DFT results

Within rVV10, PtInF6 (C2/m, No. 12) is found to have a formation energy from the elements of -1.81 eV/atom.